Calculated properties

compound & symmetry & system & theory & remark & result \\
\hline
Ag$_2$NiO$_2$ & R$\bar{3}$m & - & mBEEF & - & N(E) within ~0.4 eV of E$_F$ 0.360 states/eV per atom; maximum spin magnetic moment on a single atom 0.841 Bohr magnetons \\
CoCuAl$_2$ & Cmme & - & HSE & - & N(E) within ~0.4 eV of E$_F$ 0.104 states/eV per atom \\
Sr$_2$Cu$_4$Ga$_3$Sn & P$\bar{4}$m2 & $\mathrm{Pd_{Cu}}$ center (site 3 of 3), 25% Pd doping & r²SCAN+SOC & - & N(E) within ~0.4 eV of E$_F$ 0.439 states/eV per atom \\
eta2-AlCu & C2/m & $\mathrm{Ni_{Cu}}$ center (site 2 of 3), substituted fraction x = 1/15 & LDA & - & N(E) within ~0.4 eV of E$_F$ 0.207 states/eV per atom \\
MgAg$_{11}$Bi$_4$Se$_{16}$ & I$\bar{4}$m2 & - & r²SCAN & - & N(E) within ~0.4 eV of E$_F$ 0.528 states/eV per atom \\
Sn$_7$Ge$_2$Si$_7$ & P2 & $\mathrm{Bi_{Sn}}$ center (site 4 of 5), substituted fraction x = 1/14 & r²SCAN & - & N(E) within ~0.4 eV of E$_F$ 0.176 states/eV per atom \\
La$_4$Si$_3$ & I$\bar{4}$3d & - & r²SCAN & doubtful: the average over energy may be far from the value at the Fermi level itself, and can even change the other way & N(E) within ~0.4 eV of E$_F$ 0.419 states/eV per atom \\
Hf2CuAs4 & P-4m2 & - & rev-vdW-DF2 & - & N(E) within ~0.4 eV of E$_F$ 0.229 states/eV per atom \\